Simulation summary

Formula & Case & Method & Remark & Result \\
\hline
dissociation of adsorbed CH$_{2}$CHCCH into adsorbed CHCHCCH and H on Ru(10-11) & - & optB88-vdW//rev-vdW-DF2 & the same calculation in rev-vdW-DF2 missed its lab check & forward activation barrier from the adsorbed reactant 0.33 eV; apparent activation energy relative to the gas-phase reactant -3.63 eV \\
aqueous cleavage of the B-O bond of [B(OH)2F-OSiH3]⁻ (a cluster model of borosilicate glass) by H3PO4 & 1 M etchant, +3 explicit H2O, dissociative route & ωB97M-V/SMD//B3LYP-D4 & this method missed its lab check & in vacuo electronic energy contribution to the free energy of activation at 25 °C 65.6 kJ/mol; continuum solvation correction ΔΔG_solv to the free-energy barrier at 25 °C -30.4 kJ/mol; zero-point component ΔE$_{ZPE}$ of the Gibbs activation energy at 25 °C -2.2 kJ/mol; thermal enthalpy part of the Gibbs energy barrier at 25 °C 0.2 kJ/mol; −TΔS contribution to ΔG‡ at 25 °C -0.7 kJ/mol \\
chromium–krypton neutral-atom pair in isolation & collision: head-on, energy: CM frame, electronic state: lowest found & scalar-relativistic MP2 & not checked against measurements; less sure, as one determinant describes the pair poorly & r$_{min}$(E = 10 eV) 1.645 angstrom \\
one Na atom adsorbed on suspended graphene with an SW(55-77) defect & - & r2SCAN+rVV10 & not checked against measurements & barrier to cross the sheet from its landing position 8.46 eV \\